Calculated properties

With DD-PBE0 on HSE06 geometries, we obtain for the (Znᵢ–N(O)) defect complex in wurtzite ZnO (charge +2, spin 1/2, about C1 symmetry, nucleus: Zn with 3 O at 1.91 to 2.00 Å and 1 N at 2.20 Å, 2.2 Å from the atom with the most spin) a C_Q(⁶⁷Zn) of 32.1 MHz and a Voronoi spin population of the atom of 0.029 electrons.
With PBEsol on HSE06 geometries, we obtain for the (Cᵢ–Zn(Si)) defect complex in diamond cubic Si (charge -1, spin 1/2, about C2v symmetry, nucleus: Zn with 1 C at 1.94 Å and 2 Si at 2.29 Å, part of the defect, 1.94 Å from the atom with the most spin) (remark: a lower, rearranged state exists) a C_Q(⁶⁷Zn) of 66.7 MHz and a Voronoi spin population of the atom of 0.019 electrons.
With DD-PBE0 on HSE06 geometries, we obtain for Sn on Ga's site next to a vacancy of Zn in InGaZnO4 (P2/m) (Ga and Zn ordered in rows, charge 0, spin 1/2, about C1 symmetry, nucleus: Zn with 4 O at 1.96 to 2.01 Å, 4.4 Å from the atom with the most spin) (remark: this charge is never the stable one) a C_Q(⁶⁷Zn) of 6.07 MHz and a Voronoi spin population of the atom of 0.002 electrons.
With PBEsol on HSE06 geometries, we obtain for Zn(Si) in Si₂N₂O (Cmc2₁) (charge 0, spin 1, about C1 symmetry, nucleus: Zn with 1 O at 1.82 Å and 3 N at 1.92 to 1.99 Å, part of the defect, 1.95 Å from the atom with the most spin) a C_Q(⁶⁷Zn) of 19.8 MHz and a Voronoi spin population of the atom of 0.088 electrons.